Calculated properties

We ran the study of adsorption in HSE06 (starting from r²SCAN's structures) on the (010) surface plane of AuNi2La2 in Cmmm and found that its OH adsorption energy (HSE06) is -1.06 eV, its E_ads(Cl) from HSE06 is -2.12 eV and its difference in adsorption energy (Cl minus OH) at the HSE06 level is -1.059 eV.
When the (111) surface plane of Sc2MnO4 in Fd-3m is calculated with r²SCAN+U, the surface energy per unit area is 1.6 J m-2.